When one impact of a neutral 15 eV Ar atom on clean Si(100)-p(2×2) with buckled dimers (incident along the normal, aimed at a point 0.1 Å from the middle of the widest gap between the top atoms, on a line that passes 2.00 Å from Si 1.4 Å below the top and 0.10 Å from Si 2.7 Å below the top, slab at 0 K) is calculated with r2SCAN molecular dynamics (remark: not checked against measurements; a longer run might end differently; one trajectory, not a mean), the number of substrate bonds left broken is 0.00.

We ran r2SCAN molecular dynamics on one impact of a neutral 6.8 eV Xe atom on bare Pt(111) slab (45° off-normal incidence, aimed along a line 1.61 Å from one top-layer Pt atom and 1.20 Å from another, substrate temperature 0 K) (remark: not checked against measurements; one trajectory, not a mean) and found that its number of substrate bonds left broken is 0.00.

When one impact of a neutral 25 eV Ar atom on bare monoclinic HfO2(-111) (incident along the normal, aimed at a point 0.1 Å from the highest Hf atom, on a line that passes 1.69 Å from O at the top and 0.10 Å from Hf 0.9 Å below the top, slab at 0 K) is calculated with RPBE molecular dynamics (remark: not checked against measurements; one trajectory, not a mean), the number of substrate bonds left broken is 0.00.

We ran r2SCAN molecular dynamics on one impact of a neutral 15 eV Ar atom on amorphous SiO2 with 1.4 free OH per nm² (incident along the normal, aimed at a point 0.1 Å from the middle of the widest gap between the top atoms, on a line that passes 0.78 Å from O 3.4 Å below the top and 1.48 Å from Si 3.7 Å below the top, slab at 0 K) (remark: not checked against measurements; one trajectory, not a mean; a learned potential made the glass) and found that its number of substrate bonds left broken is 0.00.

When one impact of a neutral 35 eV Ar atom on free sheet of graphene (incident along the normal, on a line that passes 1.10 Å from C at the top and 1.11 Å from C at the top, slab at 0 K) is calculated with r2SCAN molecular dynamics (remark: not checked against measurements; one trajectory, not a mean), the number of substrate bonds left broken is 0.00.

We ran r2SCAN molecular dynamics on one impact of a neutral 15 eV Ar atom on NH2- and NH-terminated a-Si3N4 (rearranged structure) (incident along the normal, on a line that passes 1.12 Å from N 4.2 Å below the top and 0.41 Å from Si 5.2 Å below the top, slab at 0 K) (remark: not checked against measurements; a longer run might end differently; one trajectory, not a mean; a learned potential made the glass) and found that its number of substrate bonds left broken is 0.00.

We ran r2SCAN molecular dynamics on one impact of a neutral 15 eV He atom on bare W(100) slab (incident along the normal, on a line that passes 1.36 Å from W at the top and 1.23 Å from W 1.5 Å below the top, slab at 0 K) (remark: not checked against measurements; one trajectory, not a mean) and found that its number of substrate bonds left broken is 0.00.

We ran r2SCAN molecular dynamics on one impact of a neutral 25 eV Cl atom on bare Mo(110) slab (incident along the normal, on a line that passes 0.87 Å from Mo at the top and 0.84 Å from Mo 2.1 Å below the top, slab at 0 K) (remark: not checked against measurements; one trajectory, not a mean) and found that its number of substrate bonds left broken is 0.00.